According to HISS, a (010) slab of Ag₂CdGeSe₃Te [Cm] (8.4 Å film) (remark: doubtful: it includes the strain energy of another functional's geometry) has a specific surface energy of 0.33 J/m^2.
According to BLYP, Hf₂PdNi₃Al₂ [P-4m2] has a DOS near E_F (about ±0.4 eV) of 0.638 states/eV per atom.